DFT-HSE06 predicts that Fe on Si's site in 4H-SiC (space group P63mc) (4H polytype, charge -2, spin 2, on the hexagonal site of Si, about Cs symmetry, nucleus: C with 3 Si at 1.81 to 1.82 Å and 1 Fe at 2.05 Å, 2.05 Å from the atom with the most spin) (remark: sensitive to the k-mesh) has a smallest-magnitude principal value of the ¹³C hyperfine tensor of 0.23 MHz, an intermediate-magnitude principal value of the ¹³C hyperfine tensor of -3.41 MHz, a principal ¹³C hyperfine coupling constant of largest magnitude of -3.94 MHz and a part of the ¹³C hyperfine constant a_iso due to core-electron spin polarization of -0.14 MHz.

DFT-HSE06 predicts that a substitutional F dopant (F(C)) in cubic diamond (C) (charge +2, spin 1/2, about C3v symmetry, nucleus: C with 1 F at 1.46 Å and 3 C at 1.51 Å, 2.93 Å from the atom with the most spin) has a smallest-magnitude principal value of the ¹³C hyperfine tensor of 2.22 MHz, an intermediate-magnitude principal value of the ¹³C hyperfine tensor of 2.22 MHz, a principal ¹³C hyperfine coupling constant of largest magnitude of 19.0 MHz and a part of the ¹³C hyperfine constant a_iso due to core-electron spin polarization of -6.33 MHz.